Calculated properties

Compound; Space group; Theory; Volume [Å³ per atom]
CaScBi2; R-3m; DFT (r2SCAN); 30